DFT results

Formula & Space group & System & Theory & H–O nearest-neighbour bond length for charge +1 [Å] & H–O nearest-neighbour bond length for charge 0 [Å] \\
\hline
ceria (CeO$_2$) & Fm$\bar{3}$m & H interstitial ($\mathrm{H_{i}}$) & r2SCAN & 0.96 & 0.98 \\